Simulation summary

Pb2ZrGeN4 in Cm, No. 8, -2% biaxial strain parallel to (100) / DFT (PBE) / computed band gap 1.62 eV